Mg2AsN3 (Cmc21) by HSE → computed lowest direct bandgap 4.29 eV, computed electronic band gap E_g with SOC included 4.16 eV, density ρ 3.85 g/cm3, energy above the convex hull of competing phases -87 meV/atom
Rb2NaYH6 (Fm-3m) by HSE → computed lowest direct bandgap 4.14 eV, computed electronic band gap E_g with SOC included 3.84 eV